First-principles data

HSE run on HfO2 (Pca21), Sr on Hf's site next to Zr on Hf's site finished: net spin moment (charge 0) = 0 μB, net spin moment (charge -2) = 0 μB